First-principles data

Compound & System & Theory & Remark & Result \\
\hline
bare Cu(111) & F atom (bonded to 3 Cu of the surface; one of 2 alike) of reacted NF3 (split into FN (on Cu) and 2 × F (on Cu)), coverage 1.14 per nm² & r²SCAN ΔSCF on r²SCAN+rVV10 geometries & its lab check passed, but had no case like this; other products may be lower & Fermi-referenced F 1s XPS binding energy calibrated to a single measured peak 682.98 eV \\
Ru(0001), with a quarter layer of O in hcp hollows (2×2) & F atom (in FN; bonded to N) of reacted NF3 (split into FN (on Ru) and 2 × F (on Ru)), coverage 0.99 per nm² & RPBE ΔSCF on r²SCAN+rVV10 geometries & its lab check passed, but had no case like this; other products may be lower & Fermi-referenced F 1s XPS binding energy calibrated to a single measured peak 684.22 eV \\
Si(100)-(2×1), with one Cl on each dimer atom & F atom (bonded to Si of the surface; 1.4 Å below the adsorbate-free surface's top heavy atom) of reacted XeF2 (split into Xe (with no bond to the surface) and 2 × F (on Si)), coverage 0.85 per nm² & r²SCAN ΔSCF on r²SCAN+rVV10 geometries & its lab check passed, but had no case like this; other products may be lower & E$_B$(F 1s) (adsorbate-free surface E$_{vac}$ = 0, calibrated to one experimental line) 691.60 eV \\
Ir(111), with a quarter layer of O in fcc hollows (2×2) & F atom (in F2S; bonded to S; one of 2 alike) of reacted SF4 (split into F2OS (with O from the slab, on Ir) and 2 × F (on Ir)), coverage 0.98 per nm² & r²SCAN ΔSCF on r²SCAN+rVV10 geometries & its lab check passed, but had no case like this; other products may be lower & Fermi-referenced F 1s XPS binding energy calibrated to a single measured peak 685.89 eV \\
hydroxylated monoclinic HfO$_2$($\bar{1}$11) surface (2.3 terminal OH/nm², 2.3 bridging OH/nm²) & F atom (bonded to Si, and to Hf of the surface; one of 2 alike) of intact adsorbed SiF4, surface coverage 0.76 nm⁻² & PBEsol ΔSCF on r²SCAN+rVV10 geometries & its lab check passed, but had no case like this & E$_B$(F 1s) (adsorbate-free surface E$_{vac}$ = 0, calibrated to one experimental line) 690.69 eV \\
bare TiN(100) surface & F atom (bonded to C; one of 6 alike) of intact adsorbed hexafluoroacetylacetone (enol), surface coverage 0.86 nm⁻² & r²SCAN ΔSCF on r²SCAN+rVV10 geometries & its lab check passed, but had no case like this; at best metastable, as a reacted form is lower & Fermi-referenced F 1s XPS binding energy calibrated to a single measured peak 688.14 eV \\
bare AlN(10-10) & F atom (bonded to Al of the surface; F-surface Al 1.68 Å) of reacted SF6 (split into F3S (on N) and 3 × F (on Al)), coverage 1.08 per nm² & HSE06 ΔSCF on r²SCAN+rVV10 geometries & its lab check passed, but had no case like this; other products may be lower & E$_B$(F 1s) (adsorbate-free surface E$_{vac}$ = 0, calibrated to one experimental line) 688.55 eV \\
fluorinated α-Al2O3(0001), with 5.1 terminal F and 5.1 bridging F per nm² & surface F atom (bonded to 3 Al; 2.3 Å below the surface's top heavy atom; one of 7 alike) & PBEsol ΔSCF on r²SCAN+rVV10 geometries & its lab check passed, but had no case like this & fluorine 1s ionisation energy referred to the vacuum level and calibrated against one measured line 695.30 eV \\
CH$_3$-terminated amorphous SiO$_2$ (4.1 Si-CH$_3$ nm⁻²) & F atom (bonded to Si of the surface) of reacted hexafluorobutadiene (split into C5H3F5 (with CH3 from the slab, with no bond to the surface) and F (on Si)), surface coverage 0.69 nm⁻² & HSE06 ΔSCF on r²SCAN+rVV10 geometries & its lab check passed, but had no case like this; one small patch, and a learned potential made the glass; other products may be lower & E$_B$(F 1s) (adsorbate-free surface E$_{vac}$ = 0, calibrated to one experimental line) 692.31 eV \\
gaseous sulfur hexafluoride (SF6) & F atom (bonded to S; one of 6 alike), molecule in vacuo & RPBE ΔSCF on r²SCAN+rVV10 geometries & - & fluorine 1s ionisation energy referred to the vacuum level and calibrated against one measured line 694.59 eV; F 1s core-electron binding energy shift (ΔCEBE) relative to F bound to H in an isolated HF molecule 0.28 eV \\
bare RuAl(110) surface & F atom (in FS; bonded to S) of reacted SF4 (split into FS (on Ru), F (on Al) and 2 × F (on Al and Ru)), surface coverage 1.00 nm⁻² & r²SCAN ΔSCF on r²SCAN+rVV10 geometries & its lab check passed, but had no case like this; other products may be lower & Fermi-referenced F 1s XPS binding energy calibrated to a single measured peak 683.55 eV \\
clean C54 TiSi$_2$(001) surface & F atom (bonded to C, and to Ti of the surface) of intact adsorbed CHF3, surface coverage 0.64 nm⁻² & PBEsol ΔSCF on r²SCAN+rVV10 geometries & its lab check passed, but had no case like this; the thin slab distorts; the surface is metastable, as it has a lower form & Fermi-referenced F 1s XPS binding energy calibrated to a single measured peak 688.65 eV \\
NH$_2$- and NH-covered beta-phase Si$_3$N$_4$(0001) (6.0 and 6.0 per nm², respectively) & F atom (in F5W; bonded to W; F-W 1.90 Å; one of 4 alike) of the adsorbed product of the step N-H* + WF6 → N-WF5* + HF, surface coverage 0.67 nm⁻² & HSE06 ΔSCF on r²SCAN+rVV10 geometries & its lab check passed, but had no case like this; the product may have lower forms & E$_B$(F 1s) (adsorbate-free surface E$_{vac}$ = 0, calibrated to one experimental line) 688.35 eV \\
bare amorphous InGaZnO4 & F atom (bonded to Zn and In of the surface) of reacted NF3 (split into NO (with O from the slab, on O), F (on In and Zn) and 2 × F (on Ga)), coverage 0.86 per nm² & HSE06 ΔSCF on r²SCAN+rVV10 geometries & its lab check passed, but had no case like this; one small patch, and a learned potential made the glass; other products may be lower & E$_B$(F 1s) (adsorbate-free surface E$_{vac}$ = 0, calibrated to one experimental line) 690.88 eV \\
NiSi(010) (clean surface, Pnma indexing, b = shortest axis) & F atom (bonded to Si of the surface; one of 2 alike) of reacted octafluorocyclobutane (split into C4F6 (with no bond to the surface) and 2 × F (on Si)), surface coverage 0.89 nm⁻² & r²SCAN ΔSCF on r²SCAN+rVV10 geometries & its lab check passed, but had no case like this; the thin slab distorts; the surface is metastable, as it has a lower form; other products may be lower & Fermi-referenced F 1s XPS binding energy calibrated to a single measured peak 685.03 eV \\
fluorinated ($\bar{1}$11) face of monoclinic-phase ZrO$_2$ carrying 18.0 fluorine atoms per square nanometer & surface F atom (bonded to Zr; level with the surface's top heavy atom; one of 3 alike) & PBEsol ΔSCF on r²SCAN+rVV10 geometries & its lab check passed, but had no case like this; the surface is metastable, as it has a lower form & fluorine 1s ionisation energy referred to the vacuum level and calibrated against one measured line 690.83 eV \\
fluorinated rutile SnO2(110), with 4.7 terminal F and 4.7 bridging F per nm² & surface F atom (bonded to Sn; level with the surface's top heavy atom; one of 6 alike) & HSE06 ΔSCF on r²SCAN+rVV10 geometries & its lab check passed, but had no case like this & fluorine 1s ionisation energy referred to the vacuum level and calibrated against one measured line 691.03 eV \\
bare Rh(111) surface & F atom (bonded to Rh of the surface; one of 2 alike) of reacted SF6 (split into F3S (on Rh) and 3 × F (on Rh)), surface coverage 1.01 nm⁻² & r²SCAN ΔSCF on r²SCAN+rVV10 geometries & its lab check passed, but had no case like this; other products may be lower & Fermi-referenced F 1s XPS binding energy calibrated to a single measured peak 682.85 eV \\